Computed values

According to PBEsol at r2SCAN's lattice, the vacancy-P pair (V_{Si}–P_{Si}) in 4H-silicon carbide (P63mc) (polytype 4H, total charge Q = -1, local symmetry Cs) has a bond length P-C (the shortest at the defect) of 1.702 Å.